{"compound": "CsLiHgSe2", "space_group": "I-4m2", "method": "DFT-PBEsol", "mean electron effective mass [m_e]": 0.14}
{"compound": "AuPSeS", "space_group": "P1", "method": "HSE12", "mean electron effective mass [m_e]": 0.30}
{"compound": "AlGa3In2P6", "space_group": "#115", "method": "LAK", "remark": "doubtful", "mean electron effective mass [m_e]": 0.39}
{"compound": "AsAuSi", "space_group": "#160", "method": "OFR2", "mean electron effective mass [m_e]": 0.17}
{"compound": "CsF8RbSb2", "space_group": "#5", "method": "DFT-PBEsol", "mean electron effective mass [m_e]": 1.60}
{"compound": "Mg6O8Si", "space_group": "#225", "method": "DFT-PBEsol", "mean electron effective mass [m_e]": 0.37}
{"compound": "CaLu2O4", "space_group": "#227", "method": "DFT-PBEsol", "mean electron effective mass [m_e]": 0.39}
{"compound": "Ag2SbAlS4", "space_group": "I-4", "method": "DFT-HSE06", "mean electron effective mass [m_e]": 0.74}
{"compound": "Au4Br3ISe4", "space_group": "#1", "method": "DFT-r2SCAN", "mean electron effective mass [m_e]": 0.44}
{"compound": "AuBrClINa4", "space_group": "#10", "method": "rMS-RPBEl", "mean electron effective mass [m_e]": 0.38}
{"compound": "Cd6S5Se", "space_group": "#160", "method": "rev-vdW-DF2", "mean electron effective mass [m_e]": 0.09}
{"compound": "LiTe2Y", "space_group": "#164", "method": "WC+SOC", "mean electron effective mass [m_e]": 0.46}